r2SCAN+rVV10 run on α-cristobalite SiO2(101) with 4.9 Q3 silanols (single Si-OH) per nm², reaction O-SiMe3* + H2O → O-H* + SiMe3(OH) (inhibitor's displacement; following O-H* + SiMe3(NMe2) → O-SiMe3* + HNMe2; the grafted Si is bonded to one O of the surface), 1.63 nm² cell (remark: not checked against measurements) finished: transition-state energy relative to the adsorbed state = 1.68 eV, transition state energy with respect to the isolated reactants = 1.00 eV, reverse activation energy from the adsorbed products = 1.43 eV
HSE06-D3(BJ)//r2SCAN+rVV10 with a ωB97M-V cluster correction run on otherwise Br-covered Si(001)-2×1, reaction B2H6(g) → BH3* + BH3(g) (dissociative adsorption) at the two atoms of one dimer (bare Si and bare Si), 2.36 nm² cell (remark: r2SCAN+rVV10 missed its lab check on barriers; the saddle covers only part of the step) finished: transition-state energy relative to the adsorbed state = 0.38 eV, transition state energy with respect to the isolated reactants = -0.10 eV, overall energy barrier including desorption (largest rise from any state to a later one) = 0.38 eV
HSE06-D3(BJ)//r2SCAN+rVV10 run on amorphous Si3N4, surface groups: 4.3 NH2/nm² + 4.3 NH/nm², reaction NH2* + PhCOOH → C7H5O2* + NH3 (PhCOOH = benzoic acid), 1.16 nm² cell (remark: r2SCAN+rVV10 missed its lab check on barriers; its edge-sharing tetrahedra may be unusually reactive; one patch of a glass that a learned potential made; the slab has a lower form) finished: ΔE‡ (from the adsorbed state) = 0.94 eV, TS energy relative to separated reactants = -0.29 eV
ωB97M-V//r2SCAN+rVV10 run on otherwise H-covered 4H-SiC(000-1), reaction SiCl2(g) + CH3* → CH2(SiHCl2)* (insertion in a surface bond) at a surface C atom, a neighbouring C bears H, 0.98 nm² cell (remark: not checked against measurements) finished: transition-state energy relative to the adsorbed state = 2.20 eV, transition state energy with respect to the isolated reactants = 1.90 eV, barrier for the reverse reaction = 3.38 eV, overall activation energy, largest rise from any state to a later one = 2.20 eV
optB88-vdW//r2SCAN+rVV10 run on Si0.5Ge0.5(100)-(2×1) slab with one Cl adsorbed on each atom of the surface dimers, reaction Cl* + GeH4 → H* + GeH3Cl, 1.22 nm² cell (remark: r2SCAN+rVV10 missed its lab check on barriers; one random arrangement of the alloy) finished: ΔE‡ (from the adsorbed state) = 1.28 eV, TS energy relative to separated reactants = 1.08 eV
HSE06-D3(BJ)//r2SCAN+rVV10 run on hydroxylated α-Al2O3(0001), with 5.1 terminal OH and 5.1 bridging OH per nm², reaction O-H* + SiMe3(NMe2) → O-SiMe3* + HNMe2 (first ligand exchange), 1.37 nm² cell (remark: r2SCAN+rVV10 missed its lab check on barriers) finished: transition-state energy relative to the adsorbed state = 0.79 eV, transition state energy with respect to the isolated reactants = 0.05 eV, reverse activation energy from the adsorbed products = 1.47 eV
rev-vdW-DF2//r2SCAN+rVV10 run on amorphous HfO2 with 6.7 OH per nm², reaction O-H* + SiMe2(tBu)(NMe2) → O-SiMe2(tBu)* + HNMe2 (SiMe2(tBu)(NMe2) = (tert-butyl)(dimethylamino)dimethylsilane), 1.19 nm² cell (remark: r2SCAN+rVV10 missed its lab check on barriers; one patch of a glass that a learned potential made) finished: ΔE‡ (from the adsorbed state) = 1.24 eV, TS energy relative to separated reactants = 0.27 eV